* Y4Bi3Sb (Pm-3m), neutral Bi-on-Sb antisite, 32-atom cell: PBE calculated energy separation between the highest filled and lowest empty states 0.000 eV
* ZrTiSe2Te2, neutral V_Se center (next to 1 Ti and 2 Zr) in a sheet, 36-atom cell: LDA calculated energy separation between the highest filled and lowest empty states 0.000 eV
* HfSnS4 (hafnium tin sulfide) (P3m1, No. 156), P_S center (site 3 of 4), 25% P: r2SCAN+rVV10 calculated energy separation between the highest filled and lowest empty states 0.000 eV
* SnGeSTe (R3m, No. 160), In_Ge center, 1 in 7: r2SCAN+rVV10 calculated energy separation between the highest filled and lowest empty states 0.000 eV
* Ga3SbAs2 (P3m1), Ge substituting for Sb (site 1 of 2), 25% Ge: PBEsol calculated energy separation between the highest filled and lowest empty states 0.000 eV
* Ge9Si7 (P3m1, No. 156), As_Si center (site 6 of 7), 1 in 21: GFN1-xTB (tight binding) calculated energy separation between the highest filled and lowest empty states 0.000 eV
* Zr3Si3N8 (R3, No. 146), neutral N_i center, 28-atom cell: r2SCAN0 calculated energy separation between the highest filled and lowest empty states 0.000 eV
* Al3AsSb2 (P3m1, No. 156), Si_Sb center (site 1 of 4), 1 in 12: PBE0 calculated energy separation between the highest filled and lowest empty states 0.000 eV
* CuAg7O4 (copper silver oxide) (R-3m, No. 166), neutral Cu_Ag center (site 3 of 3), 24-atom cell: PBE+D3(BJ) calculated energy separation between the highest filled and lowest empty states 0.101 eV
* Si6Ge5Sn (P1), Bi substituting for Ge (next to 3 Ge and 1 Si), 1 in 10: PBE calculated energy separation between the highest filled and lowest empty states 0.000 eV
* GaNbS2Se2 (Pm, No. 6): RPBE calculated energy separation between the highest filled and lowest empty states 0.060 eV
* Ga4PN3 (P-43m, No. 215), S_P center, 1 in 4: PBEsol calculated energy separation between the highest filled and lowest empty states 0.000 eV
* monoclinic strontium acetylide, neutral V_C center, 24-atom cell: HSE06@PBE calculated energy separation between the highest filled and lowest empty states 1.223 eV, total spin moment per cell 2 μB, largest on-site spin moment 0.472 μB
* HfZrSnSe6 (P3m1), Te substituting for Se (site 6 of 6), 1 in 24: vdW-DF-cx calculated energy separation between the highest filled and lowest empty states 0.043 eV
* Mo2Se3Te (P3m1, No. 156), neutral V_Se center (site 2 of 3), 24-atom cell: LDA calculated energy separation between the highest filled and lowest empty states 0.171 eV
* In2Ga3Sb5 (indium gallium antimonide) (P1, No. 1): PBEsol calculated energy separation between the highest filled and lowest empty states 0.000 eV
* orthorhombic Ag8SnSe6: PBE calculated energy separation between the highest filled and lowest empty states 0.000 eV
* rock-salt stannous telluride, neutral V_Sn center, 32-atom cell: AM05 calculated energy separation between the highest filled and lowest empty states 0.000 eV
* 3R-molybdenum(IV) telluride, Fe_Mo center, 8.33% Fe: LDA calculated energy separation between the highest filled and lowest empty states 0.000 eV
* ZrSnS4 (zirconium tin sulfide) (P-3m1, No. 164), vanadium substitutional on Zr, 1 in 4: r2SCAN+D3(BJ) calculated energy separation between the highest filled and lowest empty states 0.000 eV
* CdHg2ZnTe4 (cadmium mercury zinc telluride) (I-4, No. 82), In_Cd center, 1 in 4: PBEsol calculated energy separation between the highest filled and lowest empty states 0.000 eV
* BiSb3SeTe5 (Cm, No. 8): PBE+D3(BJ) calculated energy separation between the highest filled and lowest empty states 0.114 eV
* MgCd3Zn2S6 (magnesium cadmium zinc sulfide) (P3m1, No. 156), Li_Cd center (site 2 of 3), 1 in 9: r2SCAN0 calculated energy separation between the highest filled and lowest empty states 0.000 eV
* BiSbSTe2 (R3m, No. 160), neutral Te_i center, 35-atom cell: LDA calculated energy separation between the highest filled and lowest empty states 0.146 eV
* chalcopyrite CdGeAs2 (I-42d), Ga substituting for Ge, 1 in 8: PBEsol calculated energy separation between the highest filled and lowest empty states 0.000 eV
* Mo4SSe3Te4 (P3m1), neutral Mo-on-Se antisite (site 3 of 3), 48-atom cell: r²SCAN calculated energy separation between the highest filled and lowest empty states 0.000 eV
* Ge5Si (P63mc, No. 186), Mn_Si center, 1 in 6: HSE06 (remark: doubtful: the moment doesn't fit the electron count, so bands are partly filled on this k-mesh) calculated energy separation between the highest filled and lowest empty states 0.000 eV, total spin moment per cell 4 μB, largest on-site spin moment 4.081 μB
* HfZrN2Cl2 (R3m, No. 160), neutral V_N center (next to 1 Hf and 3 Zr), 24-atom cell: LDA calculated energy separation between the highest filled and lowest empty states 0.000 eV
* In2Ga2P3Sb (Amm2, No. 38): PBEsol calculated energy separation between the highest filled and lowest empty states 0.000 eV
* InGaTe2 (indium gallium telluride) (P-6m2, No. 187), Pb_Ga center, 25% Pb: PBE+D3(BJ) calculated energy separation between the highest filled and lowest empty states 0.000 eV
* Cu2InAlSe4 (copper indium aluminum selenide) (P-3m1, No. 164), neutral V_Al center, 32-atom cell: PBE calculated energy separation between the highest filled and lowest empty states 0.000 eV
* InGaS2 (P-6m2), neutral Ga-on-In antisite, 32-atom cell: LDA calculated energy separation between the highest filled and lowest empty states 0.786 eV